Simulation summary

## OH⁻-mediated Si–N bond breaking in the Si(OH)$_3$-NH$_2$ cluster model of silicon nitride in water, associative attack at 1 molar etchant, with 3 more water molecules included explicitly
ωB97M-V/C-PCM//B3LYP-D4 results
remark: this method missed its lab check; the change with temperature is unreliable; ωB97M-V's Si-N barriers are far below those from measured etch rates
log10 of the Eyring rate per bond in s⁻¹ (80 °C, 1 mol/L of etchant): 4.8

## aqueous cleavage of the Si-O bond of Si(OH)3-OSO2OH (a cluster model of SiO2 in sulfuric acid) by acid hydrolysis with H3O⁺, associative attack at 1 molar etchant, with 3 more water molecules included explicitly
r²SCAN-D4/SMD//B3LYP-D4 results
remark: this method missed its lab check; the change with temperature is unreliable; probably too high, as the hydronium must stay beside the bond
log10 of the Eyring rate per bond in s⁻¹ (80 °C, 1 mol/L of etchant): 7.2
log10 of the Eyring rate per bond in s⁻¹ (160 °C, 1 mol/L of etchant): 6.2

## Ga-As bond breaking by HBr(aq) in GaAs modeled as a GaCl$_2$(H$_2$O)-AsH$_2$ cluster, microsolvated by 3 additional H2O, c(preassociated etchant) = 1 mol/L, entering ligand first adds to the metal center
ωB97M-V/C-PCM//B3LYP-D4 results
remark: this method missed its lab check; the change with temperature is unreliable; the metal has fewer neighbors than in many solids, so may react far more easily than its film; the metal may hold too few waters; ωB97M-V's barriers on metals are below measured ones
log10 of the Eyring rate per bond in s⁻¹ (80 °C, 1 mol/L of preassociated etchant): 3.1

## Ge-O bond breaking by H$_3$PO$_4$(aq) in GeO$_2$ modeled as a GeCl(OH)$_2$-OGeH$_3$ cluster, associative attack at 1 molar etchant, with 3 more water molecules included explicitly
LC-ωPBE-D3(BJ)/SMD//B3LYP-D4 results
remark: this method missed its lab check; the change with temperature is unreliable; rough, as its top isn't a saddle
log10 of the Eyring rate per bond in s⁻¹ (80 °C, 1 mol/L of etchant): 4.9
log10 of the Eyring rate per bond in s⁻¹ (160 °C, 1 mol/L of etchant): 4.2

## reaction Si(SiH$_3$)$_3$-SiH$_3$ + F⁻ (Si-Si cleavage, aqueous, Si cluster model), direct reaction in 1 M etchant without forming an adduct, 3 extra explicit solvent waters
LC-ωPBE-D3(BJ)/SMD//B3LYP-D4 results
remark: this method missed its lab check; the change with temperature is unreliable
log10 of the Eyring rate per bond in s⁻¹ (80 °C, 1 mol/L of etchant): -11.3

## aqueous cleavage of the Si-O bond of SiH(OH)2-OSiH3 (a cluster model of hydrogen silsesquioxane) by water (helped by H3PO4), associative attack at 1 molar etchant, with 3 more water molecules included explicitly
r²SCAN-D4/SMD//B3LYP-D4 results
remark: this method missed its lab check; the change with temperature is unreliable
log10 of the Eyring rate per bond in s⁻¹ (80 °C, 1 mol/L of etchant): 0.9
log10 of the Eyring rate per bond in s⁻¹ (160 °C, 1 mol/L of etchant): 1.1

## cleavage of the W–O bond by aqueous OH⁻ in the WO$_2$(OH)-OWO$_2$OH cluster model of WO$_3$, no further explicit waters, etchant at 1 mol/L, hydrolysis
PBE0-D3(BJ)/SMD//B3LYP-D4 results
remark: this method missed its lab check; the change with temperature is unreliable; the metal has fewer neighbors than in many solids, so may react far more easily than its film; the metal may hold too few waters; with so few waters the separated reactants lie too high, so the etchant seems too reactive; ωB97M-V's barriers on metals are below measured ones; forms with a further bridge, which can be much lower, were left out
log10 of the Eyring rate per bond in s⁻¹ (80 °C, 1 mol/L of etchant): 9.3

## Si–C cleavage reaction of Si(OH)$_2$F-CH$_2$SiH$_3$ (a cluster modeling SiC or SiCO) with HF in water, direct reaction in 1 M etchant without forming an adduct, 3 extra explicit solvent waters
PBE0-D3(BJ)/SMD//B3LYP-D4 results
remark: this method missed its lab check; the change with temperature is unreliable
log10 of the Eyring rate per bond in s⁻¹ (80 °C, 1 mol/L of etchant): -11.6

## aqueous oxidation of the Si-Si bond of Si(SiH3)(CH3)(OH)-SiH3 (a cluster model of silicon with carbon) by HO2⁻, with 3 extra water molecules treated explicitly, 1 mol L⁻¹ etchant, oxidation via a multistep mechanism
r²SCAN-D4/SMD//B3LYP-D4 results
remark: this method missed its lab check; the change with temperature is unreliable
log10 of the Eyring rate per bond in s⁻¹ (80 °C, 1 mol/L of etchant): 6.2

## Si–O bond cleavage in SiH(OSiH$_3$)$_2$–OSiH$_3$ (HSQ cluster model) by HF in aqueous solution, associative attack at 1 molar etchant, with 3 more water molecules included explicitly
PBE0-D3(BJ)/SMD//B3LYP-D4 results
remark: this method missed its lab check; the change with temperature is unreliable
log10 of the Eyring rate per bond in s⁻¹ (80 °C, 1 mol/L of etchant): 1.8

## aqueous cleavage of the In-O bond of In(OH)2(H2O)-OSn(OH)3 (a cluster model of an oxide of In, Ga, Zn or Sn, such as IGZO or ITO) by HF, extra explicit waters: 3, etchant: 1 M, path: new group binds to the metal first
r²SCAN-D4/SMD//B3LYP-D4 results
remark: this method missed its lab check; the change with temperature is unreliable; the metal has fewer neighbors than in many solids, so may react far more easily than its film; the metal may hold too few waters; ωB97M-V's barriers on metals are below measured ones; forms with a further bridge, which can be much lower, were left out
log10 of the Eyring rate per bond in s⁻¹ (80 °C, 1 mol/L of etchant): 6.1

## the aqueous cleavage of the Si-O bond of Si(OH)3-OSi(OH)3 (a cluster model of SiO2) by HF2⁻, 1 further explicit water, etchant at 1 mol/L, associative path
ωB97M-V/C-PCM//B3LYP-D4 results
remark: this method missed its lab check; the change with temperature is unreliable; with so few waters the separated reactants lie too high, so the etchant seems too reactive
log10 of the Eyring rate per bond in s⁻¹ (80 °C, 1 mol/L of etchant): 7.1

## Si–O bond cleavage in SiF$_3$-OGe(OH)$_3$ (a cluster model of SiGe oxide) by aqueous OH⁻, associative attack at 1 molar etchant, with 3 more water molecules included explicitly
LC-ωPBE-D3(BJ)/SMD//B3LYP-D4 results
remark: this method missed its lab check; the change with temperature is unreliable
log10 of the Eyring rate per bond in s⁻¹ (80 °C, 1 mol/L of etchant): 4.0

## the aqueous cleavage of the Si-Si bond of SiH2-SiH2 in the ring SiH2(SiH2)4 (a cluster model of amorphous silicon) by HF2⁻, 3 further explicit waters, etchant at 1 mol/L, associative path
PBE0-D3(BJ)/SMD//B3LYP-D4 results
remark: this method missed its lab check; the change with temperature is unreliable; rough, as its top isn't a saddle
log10 of the Eyring rate per bond in s⁻¹ (80 °C, 1 mol/L of etchant): -2.3

## the aqueous cleavage of the Ge-N bond of Ge(OH)3-NHGeH3 (a cluster model of germanium oxynitride) by HF, 3 further explicit waters, etchant at 1 mol/L, associative path
LC-ωPBE-D3(BJ)/SMD//B3LYP-D4 results
remark: this method missed its lab check; the change with temperature is unreliable
log10 of the Eyring rate per bond in s⁻¹ (80 °C, 1 mol/L of etchant): 6.6

## Sn(OH)$_3$–OSn(OH)$_3$ + H$_3$O⁺(aq) (Sn–O acid hydrolysis, SnO$_2$ cluster model), 1 further explicit water, etchant at 1 mol/L, hydrolysis
LC-ωPBE-D3(BJ)/SMD//B3LYP-D4 results
remark: this method missed its lab check; the change with temperature is unreliable; the metal has fewer neighbors than in many solids, so may react far more easily than its film; the metal may hold too few waters; with so few waters the separated reactants lie too high, so the etchant seems too reactive; ωB97M-V's barriers on metals are below measured ones; forms with a further bridge, which can be much lower, were left out
log10 of the Eyring rate per bond in s⁻¹ (80 °C, 1 mol/L of etchant): 7.6
log10 of the Eyring rate per bond in s⁻¹ (160 °C, 1 mol/L of etchant): 8.6